Formula  Symmetry  System  Method  Remark  Result
HfNbRuZn  I4/mmm  +3.38% shear strain between [001] and [110]  r²SCAN+SOC  -  density of states within about 0.2 eV of the Fermi level 0.698 states/eV per atom; energy relative to the unstrained cell 3.695 meV/atom; shear stress 2.205 GPa
Mg1 O8 S2 Sr1  R-3  +3% (0001) biaxial strain, out-of-plane dimension fixed  HISS  without LO-TO splitting  highest zone-center phonon frequency 1235 cm⁻¹
Ag5Y  P4/mmm  -  LDA  -  density of states within about 0.2 eV of the Fermi level 0.395 states/eV per atom
Al1 La1 Te2  Pm  -2.4% [001] uniaxial strain  SCAN0  -  calculated smallest direct gap 1.581 eV
Cd5 S3 Te2  I-4m2  -1.5% [001] uniaxial strain  HSE06  -  mean transverse strain 0.594 %
Hf1 Pt3 S8  P-3m1  (0001) plane strained biaxially by +1.5%  rVV10  without LO-TO splitting  highest zone-center phonon frequency 316 cm⁻¹
L21 TaCo2Ga  -  -3.6% (001) biaxial strain, out-of-plane dimension fixed  v2-sregTM  -  density of states within about 0.2 eV of the Fermi level 0.207 states/eV per atom; mean Fermi velocity 4.467 10⁵ m/s; spin polarisation near the Fermi level 99.68 %; largest spin moment on one atom 1.030 μB
Y3AuAl3Ge2  P-62m  -  r2SCAN  -  density of states within about 0.2 eV of the Fermi level 0.443 states/eV per atom
Cu1 Sn1 Ti2  P4/mmm  -  r2SCAN  -  volume 16 Å³ per atom
Ca1 Mg1 N4 Si2  I-4  -  PBEsol  -  shear modulus (Hill average) 79.66 GPa; Young's modulus (Hill average) 202.1 GPa; elastic constant C11 344.3 GPa; elastic constant C12 73.08 GPa; elastic constant C13 124.5 GPa
Ca4 O5 Sr1  C2/m  (001) plane strained biaxially by -1.6%  PBEsol  -  energy relative to the unstrained cell 5.514 meV/atom; mean in-plane stress, positive in tension -3.997 GPa
Br2 F2 Pd1 Rb2  Pmm2  -  TM  -  mean electron effective mass 1.10 electron masses